Simulation summary

## bare Co(0001), surface Co atom (bonded to 9 Co, and to Mo of the adsorbate; 0.1 Å below the adsorbate-free surface's top heavy atom) beside the adsorbed product of the step MoO2Cl2 → MoO2Cl* + Cl*, coverage 1.19 per nm²
RPBE ΔSCF on r²SCAN+rVV10 geometries results
remark: its lab check passed, but had no case like this; the product may have lower forms; about the mean of a spin-split line
cobalt 2p3/2 core-electron binding energy shift (ΔCEBE) from the same level in the substrate: 0.18 eV